[PBEsol] gamma′-TaCo3: density of states within about 0.2 eV of the Fermi level = 0.978 states/eV per atom, mean Fermi velocity = 2.592 10⁵ m/s
[PBE] TiFeH2 (Cmmm), -0.8% biaxial strain in the (001) plane: density of states within about 0.2 eV of the Fermi level = 0.693 states/eV per atom, spin polarisation near the Fermi level = -4.02 %, largest spin moment on one atom = 0.221 μB, energy relative to the unstrained cell = 0.595 meV/atom, mean in-plane stress, positive in tension = -1.862 GPa